tetragonal CdZnGe$_{2}$As$_{4}$ [I$\bar{4}$, no. 82], +1.6% strain applied along the [001] axis by HSE06 hybrid DFT → calculated E$_{g}$ (direct) 0.712 eV, E$_{strained}$ − E$_{unstrained}$ 1.240 meV per atom, σ (uniaxial, tension positive) 1.040 GPa
Ca3HfMn2O9 [P-3m1], on the lattice of Sr3HfMn2O9 by rSCAN (remark: doubtful) → electron effective mass m* 0.63 m0
Mn4TaNbO9 [P3c1] by DFT (PBEsol) → maximum site-projected spin moment 4.413 Bohr magnetons
rhombohedral BeCd$_{3}$S$_{2}$Se$_{2}$ [R3m, no. 160] by DFT (PBEsol) → bulk modulus K 60 GPa
tetragonal La$_{2}$Fe$_{2}$O$_{3}$S$_{2}$ [I4/mmm, no. 139], ferromagnetic (101) planes stacked antiferromagnetically by MVS → total magnetic moment per atom 0.0 μ_B/atom
monoclinic HfZrTiN$_{3}$ [P2/m, no. 10] by LAK (remark: doubtful: it includes the strain energy of another functional's geometry) → formation energy -1.8 eV per atom
cubic CrMn$_{2}$Co [Fm$\bar{3}$m, no. 225] by DFT (PBEsol) (remark: doubtful) → total magnetic moment per atom 1.2 μ_B/atom
orthorhombic MnCoBi$_{3}$ [Cmmm, no. 65] by r2SCAN+rVV10 → density of states N(E) averaged over approximately E$_{F}$ ± 0.2 eV 0.512 states/eV per atom, spin polarization near the Fermi level -11.51 %, maximum site-projected spin moment 4.006 Bohr magnetons
triclinic K$_{2}$In$_{2}$IBr$_{5}$ [P1, no. 1] by BLYP → calculated electronic band gap 0.9 eV
ordered Sn₀.₅Ge₀.₅Se₀.₁₂₅S₀.₁₂₅Te₀.₇₅ [Pm, monoclinic], (001) biaxial strain, ε = +2% by HSE06 hybrid DFT → calculated E$_{g}$ (direct) 0.590 eV, E$_{strained}$ − E$_{unstrained}$ 0.072 meV per atom, mean in-plane stress σ$_{∥}$ (positive = tensile) -0.194 GPa
triclinic C$_{11}$H$_{20}$N$_{2}$O$_{3}$ [P1, no. 1] by rVV10 → formation energy -0.4 eV per atom
orthorhombic Sr$_{2}$Cu$_{2}$CdGe$_{3}$ [Amm2, no. 38] by PET-OMAD-S (machine-learned potential) (remark: without LO-TO splitting) → highest-frequency Γ mode without LO–TO splitting 203 cm-1
orthorhombic Ca$_{3}$SiO [Imma, no. 74], -1% strain applied along the [100] axis by DFT (PBEsol) → E$_{strained}$ − E$_{unstrained}$ 0.865 meV per atom, σ (uniaxial, tension positive) -1.267 GPa
orthorhombic BaLuAuS$_{2}$Te [Cmcm, no. 63] by DFT (PBEsol) → electron effective mass m* 0.57 m0
rhombohedral GaBPAs [R3m, no. 160], ε$_{biax}$ = -1.2% in the (0001) plane by r2SCAN meta-GGA → atomic volume 17 A^3/atom
tetragonal K$_{3}$Na$_{2}$AuO$_{2}$Te [P$\bar{4}$m2, no. 115], ε$_{biax}$ = -2% in the (001) plane by DFT-LDA → atomic volume 24 A^3/atom